First-principles data

formula & symmetry & method & result \\
\hline
MgCd$_{3}$Hg$_{2}$Se$_{6}$ & P3m1 & HSE & formation energy -0.72 eV per atom \\
SrV2O6 & C2/m & GAM & lowest optical phonon at the zone centre (negative if imaginary) 95.42 cm⁻¹ \\